Simulation summary

ZrNbGe [Pnma]
functional: r²SCAN
mean Bader charge (Zr): 1.35 e
mean Bader charge (Nb): 0.29 e
mean Bader charge (Ge): -1.64 e

Sn4Se3S [P2/c]
functional: r2SCAN+rVV10
mean Bader charge (Sn): 0.95 e
mean Bader charge (Se): -0.91 e
mean Bader charge (S): -1.04 e

Rb$_2$SiBrCl$_5$ [I4mm]
functional: r2SCAN+rVV10
mean Bader charge (Rb): 0.87 e
mean Bader charge (Si): 2.79 e
mean Bader charge (Br): -0.68 e
mean Bader charge (Cl): -0.77 e

Y$_2$Zn$_3$Si [Pmc2$_1$]
functional: r²SCAN
mean Bader charge (Y): 1.63 e
mean Bader charge (Zn): -0.65 e
mean Bader charge (Si): -1.31 e

Y$_6$RhSn$_2$ [P$\bar{6}$2m]
functional: r²SCAN
mean Bader charge (Y): 1.33 e
mean Bader charge (Rh): -3.27 e
mean Bader charge (Sn): -2.35 e

VNi$_3$Ga$_2$ [P4/mmm]
functional: r²SCAN
mean Bader charge (V): 0.99 e
mean Bader charge (Ni): -0.54 e
mean Bader charge (Ga): 0.31 e

WPt$_{12}$Sn$_3$ [P4/mmm]
functional: r²SCAN
mean Bader charge (W): 1.41 e
mean Bader charge (Pt): -0.42 e
mean Bader charge (Sn): 1.20 e

RbAg$_2$HfF$_8$ [C2/m]
functional: r²SCAN
mean Bader charge (Rb): 0.93 e
mean Bader charge (Ag): 1.05 e
mean Bader charge (Hf): 2.91 e
mean Bader charge (F): -0.74 e

C$_6$H$_6$KLiO$_7$ [P$\bar{1}$]
functional: r2SCAN+rVV10
mean Bader charge (K): 0.89 e
mean Bader charge (Li): 0.90 e
mean Bader charge (H): 0.25 e
mean Bader charge (C): 0.95 e
mean Bader charge (O): -1.29 e

BaAg2Sn2 [I4/mmm]
functional: r²SCAN
mean Bader charge (Ba): 1.29 e
mean Bader charge (Ag): -0.38 e
mean Bader charge (Sn): -0.26 e

α-Mn-type Hf$_5$Re$_{24}$
functional: r²SCAN
mean Bader charge (Hf): 1.68 e
mean Bader charge (Re): -0.35 e

Ca$_4$GeN$_4$ [P2$_1$/c]
functional: r²SCAN
mean Bader charge (Ca): 1.44 e
mean Bader charge (Ge): 1.78 e
mean Bader charge (N): -1.88 e